{"compound": "elementary step SiH3CH3* ⟶ CH3* + SiH3* on NbSi2(10-12) (Si termination) precovered with 3.9 N(CH3)2/nm²", "system": "1.53 nm² of surface per periodic cell", "method": "r²SCAN+rVV10//rev-vdW-DF2", "remark": "the same calculation in rev-vdW-DF2 missed its lab check on clean surfaces' barriers; an adsorbed state may be short-lived; the surface itself rearranges; the layer rearranges into a higher form than its reference, and a lower one may exist", "forward barrier Ea,fwd, referenced to the adsorbed reactant [eV]": 1.94}
{"compound": "the reaction Al(C2H5)I2* → Al(C2H5)I* + I* on Al-terminated D023-ZrAl3(110)", "method": "optB88-vdW//rev-vdW-DF2", "remark": "the same calculation in rev-vdW-DF2 missed its lab check", "forward barrier Ea,fwd, referenced to the adsorbed reactant [eV]": 0.09, "saddle-point energy with respect to the gaseous reactant [eV]": -2.09}
{"compound": "the reaction Ir(CH2CHCH2)3* → Ir(CH2CHCH2)2(CH2CCH2)* + H* on Ir(211) precovered with 2.2 CH2CHCH2 per nm²", "system": "1.82 nm² cell", "method": "optB88-vdW//rev-vdW-DF2", "remark": "the same calculation in rev-vdW-DF2 missed its lab check on clean surfaces' barriers", "forward barrier Ea,fwd, referenced to the adsorbed reactant [eV]": 0.73, "saddle-point energy with respect to the gaseous reactant [eV]": -1.76, "ΔETS relative to the clean surface (gas-phase reference for both) [eV]": 2.21}
{"compound": "decomposition of surface-bound CH2CCHCHCHCCH to surface-bound CHCCHCHCHCCH and hydrogen adatom on Rh(100)", "method": "rev-vdW-DF2", "remark": "this method missed its lab check", "forward barrier Ea,fwd, referenced to the adsorbed reactant [eV]": 0.24, "saddle-point energy with respect to the gaseous reactant [eV]": -6.34}
{"compound": "SiF3N(CH3)2(ads) → SiF2N(CH3)2(ads) + F(ads) on Ti5Si3(0001) with mixed Si/Ti termination", "method": "rev-vdW-DF2", "remark": "this method missed its lab check; the program warned about an electronic state; the barrier may be too low, as DFT didn't follow the whole path", "forward barrier Ea,fwd, referenced to the adsorbed reactant [eV]": 0.11, "saddle-point energy with respect to the gaseous reactant [eV]": -1.99}
{"compound": "the reaction Ti(C6H6)2* → Ti(cyclo[CCHCHCHCHCH])(C6H6)* + H* on Si-terminated C54-TiSi2(111) precovered with 8.8 Si per nm²", "system": "1.82 nm² cell", "method": "optB88-vdW//rev-vdW-DF2", "remark": "the same calculation in rev-vdW-DF2 missed its lab check on clean surfaces' barriers; the search may have missed a lower arrangement of the layer", "forward barrier Ea,fwd, referenced to the adsorbed reactant [eV]": 1.26, "saddle-point energy with respect to the gaseous reactant [eV]": -0.81, "ΔETS relative to the clean surface (gas-phase reference for both) [eV]": -0.35}
{"compound": "Al(CH3)2Cl(ads) → Al(CH3)Cl(ads) + CH3(ads) on θ-CuAl2(001) (Al-terminated, I precoverage 6.8 nm⁻²)", "system": "1.46 nm² of surface per periodic cell", "method": "rev-vdW-DF2", "remark": "this method missed its lab check on clean surfaces' barriers; the saddle has no imaginary mode on a rigid slab; the surface itself rearranges; the layer rearranges into a higher form than its reference, and a lower one may exist", "forward barrier Ea,fwd, referenced to the adsorbed reactant [eV]": 1.36, "saddle-point energy with respect to the gaseous reactant [eV]": 0.78}
{"compound": "the reaction Ni(cyclo[CCHCHCHCH])(NO)* → Ni(NO)* + cyclo[CCHCHCHCH]* on Al-terminated Ni2Al3(10-11)", "method": "r²SCAN+rVV10//rev-vdW-DF2", "remark": "the same calculation in rev-vdW-DF2 missed its lab check; the surface itself rearranges; a lower path, on which other bonds change too, may exist; DFT didn't follow the whole path", "forward barrier Ea,fwd, referenced to the adsorbed reactant [eV]": 1.72}
{"compound": "PtO(acac)* → PtO* + acac* on Pt(111)", "system": "acac: acetylacetonate", "method": "optB88-vdW//rev-vdW-DF2", "remark": "the same calculation in rev-vdW-DF2 missed its lab check", "forward barrier Ea,fwd, referenced to the adsorbed reactant [eV]": 1.25}
{"compound": "CHNH* → HCN* + H* on η2-CuAl(001) (Al/Cu-terminated, axis convention b < c < a)", "method": "rev-vdW-DF2", "remark": "this method missed its lab check", "forward barrier Ea,fwd, referenced to the adsorbed reactant [eV]": 1.70}
{"compound": "reaction CH3OH* → CH3* + OH* on Ru(0001) precovered with 1.3 dmpd per nm²", "system": "1.59 nm² cell, dmpd: 2,4-dimethylpentadienyl", "method": "RPBE//rev-vdW-DF2", "remark": "a structure isn't fully relaxed", "forward barrier Ea,fwd, referenced to the adsorbed reactant [eV]": 1.49, "reverse Ea relative to isolated adsorbed products [eV]": 1.94, "saddle-point energy with respect to the gaseous reactant [eV]": 1.54}
{"compound": "CHC* → CH* + C* on the Mo/Si-terminated (110) facet of tetragonal MoSi2", "method": "r²SCAN+rVV10//rev-vdW-DF2", "remark": "the same calculation in rev-vdW-DF2 missed its lab check", "forward barrier Ea,fwd, referenced to the adsorbed reactant [eV]": 1.09}
{"compound": "reaction Sc(acac)3* → Sc(acac)2* + acac* on Al/Sc-terminated Al3Sc(111) precovered with 6.9 H per nm²", "system": "2.03 nm² cell, acac: acetylacetonate", "method": "RPBE//rev-vdW-DF2", "remark": "the search may have missed a lower arrangement of the layer; DFT didn't follow the whole path; the reactant is unbound in this method, so this means little", "forward barrier Ea,fwd, referenced to the adsorbed reactant [eV]": 0.74}
{"compound": "the reaction PtF6* → PtF5* + F* on Si-terminated PtSi(011) (axes b < a < c) precovered with 5.1 F per nm²", "system": "1.58 nm² cell", "method": "rev-vdW-DF2", "remark": "this method missed its lab check on clean surfaces' barriers; the surface itself rearranges; an adsorbed state may be short-lived; the barrier may be too high, as the path starts above the reactants' lowest state; the layer rearranges into a higher form than its reference, and a lower one may exist; a lower path, on which other bonds change too, may exist; further bonds break past the saddle", "forward barrier Ea,fwd, referenced to the adsorbed reactant [eV]": 0.47}
{"compound": "bond scission in adsorbed CH2CCHC(CH2)OH yielding CH2CCHC(CH2)O* + H* on the Ni/Si termination of NiSi(010) (Miller indices for b < a < c)", "method": "r²SCAN+rVV10//rev-vdW-DF2", "remark": "the same calculation in rev-vdW-DF2 missed its lab check", "forward barrier Ea,fwd, referenced to the adsorbed reactant [eV]": 0.57, "saddle-point energy with respect to the gaseous reactant [eV]": -3.42}
{"compound": "RhCl(CO)* → RhCl* + CO* on Cl-precovered (4.0 nm⁻²) Al/Rh-terminated RhAl(110)", "system": "1.01 nm² of surface per periodic cell", "method": "r²SCAN+rVV10//rev-vdW-DF2", "remark": "the same calculation in rev-vdW-DF2 missed its lab check on clean surfaces' barriers; the layer rearranges into a higher form than its reference, and a lower one may exist; the barrier may be too high, as the path starts above the reactants' lowest state", "forward barrier Ea,fwd, referenced to the adsorbed reactant [eV]": 1.00}